Computed values

ordered HfSi0.25Ge0.75 (space group Pm) by GGA-PBEsol -> V/N 17.5 Å3/atom
scandium digermanide (ScGe2) (space group Cmcm), biaxial ε_∥ = +1%, (001) plane by GGA-PBEsol (remark: without LO-TO splitting) -> highest-frequency Γ mode without LO–TO splitting 273 1/cm